DFT results

[ωB97M-V//r²SCAN+rVV10] clean (10-10)-oriented slab of wurtzite ZnO, reaction Zn* + Ga(CH3)3(g) → [1 Ga in Zn's place, with 1 CH3 adsorbed]* + Zn(CH3)2(g) at a top Zn atom (originally bonded to 3 O), lateral cell area of 1.34 nm² (remark: not checked against measurements): reaction energy of the conversion = -1.10 eV